C_O near the a-SiO₂/a-InGaZnO₄ interface (6.4 Å into the a-InGaZnO₄ from interface 2) was studied in HSE (remark: one site in one model; one charge is only metastable; the glass itself may hold the carrier; includes a wider rearrangement of the stack; an unsure charge correction; this method missed its lab check), where its E(+4/+2) − EV, with EV of amorphous InGaZnO₄ equals 2.89 eV.
near-interfacial O_i defect in an a-HfO₂/a-InGaZnO₄ stack (depth 3.8 Å in amorphous HfO₂ measured from interface 1, 3 Hf bonds in the +2 charge state, 1 Ga + 2 Hf + 1 In bonds in the -2 charge state) was studied in TASK (remark: one site in one model; a metastable level in HSE06; the defect moves or rebonds away from this site; its depth differs with its charge; the same calculation in HSE06 missed its lab check), where its E(-1/-2) − EV, with EV of amorphous InGaZnO₄ equals 0.30 eV.
Within HSE, an O vacancy with added H and F near the interface of amorphous Al₂O₃ on amorphous InGaZnO₄ (5.1 Å into the a-Al₂O₃ from interface 1) (remark: one site in one model; one charge is only metastable; this method missed its lab check) is found to have an E(+2/+1) − EV, with EV of amorphous InGaZnO₄ of 5.71 eV and an E(+2/0) − EV, with EV of amorphous InGaZnO₄ of 3.57 eV.